## Ir (Fm-3m), H adatom on the (111) surface, H in a mid-terrace fcc site on unreconstructed vicinal (332), coordinated to 3 terrace Ir, close-packed B-type steps (triangular microfacet), terrace width 12.5 Å, one H per 8.1 Å of step
r2SCAN+rVV10 on rescaled PBEsol geometries results
remark: not checked against measurements
relative energy ΔE with respect to the most favorable terrace site: 0.08 eV

## Co (Fm-3m), C adatom on the (111) surface, bulk-terminated stepped (332) surface, B-type close-packed step with a triangular microfacet, 11.3 Å terraces, C at the step, one per 7.3 Å of step length, coordinated to 1 Co at the step foot, 2 on the terrace and 2 at the step edge
r2SCAN+rVV10 on rescaled PBEsol geometries results
remark: not checked against measurements; a single point with large forces left, so relaxing it would change the energy
relative energy ΔE with respect to the most favorable terrace site: -0.61 eV

## Al (Fm-3m), F adatom on the (111) surface, surface: vicinal (332) (unreconstructed), step: B (close-packed, triangular microfacet), terrace width: 13.1 Å, coverage: 1 F/8.5 Å of step, adsorption site: mid-terrace, coordination: 2 Al_terrace
r2SCAN+rVV10 on rescaled PBEsol geometries results
remark: not checked against measurements
relative energy ΔE with respect to the most favorable terrace site: 0.10 eV

## Ru (P63/mmc), B adatom on the (0001) surface, A step (close-packed, square microfacet) on (01-19), unreconstructed, terraces averaging 10.5 Å between alternating A and B steps, 1 B/8.1 Å of step at the step, B–Ru coordination 2 (foot) + 2 (edge)
r2SCAN+rVV10 on rescaled PBEsol geometries results
remark: not checked against measurements
relative energy ΔE with respect to the most favorable terrace site: -0.77 eV